First-principles data

## orthorhombic GaIn2P2As (Imm2), (0 1 0) surface plane, 6.2 Å thick
DFT (PBE) results
mean nearest-neighbour distance: 2.517 Å
geometric slab thickness excluding atomic radii: 4.663 Å
smallest interatomic separation: 2.419 Å

## monoclinic tungsten molybdenum silicide WMoSi4 (P21/m), (0 1 0) surface plane, 6.8 Å thick
DFT (PBE) results
mean nearest-neighbour distance: 2.559 Å
geometric slab thickness excluding atomic radii: 4.615 Å
smallest interatomic separation: 2.524 Å